InGaZnO4 (R3m) with Ce on 6.25% of the Ga sites (7.7×10²⁰ cm⁻³), crystal with Ga and Zn in separate layers, periodic array of neutral dopants, at the undoped r2SCAN lattice, no spin-orbit coupling; LAK on r²SCAN geometries (remark: not checked against measurements; its carriers are neither clearly free nor bound; the conduction band edge is ill-defined); doping-induced shift of the lowest majority-spin CBM sublevel: 0.054 eV; majority-spin spectral weight of the lowest CBM sublevel: 84 %; energy shift upon doping of the second-lowest majority-spin level of the split conduction band minimum: 0.603 eV; spectral weight of the second-lowest CBM-derived level (majority spin): 11 %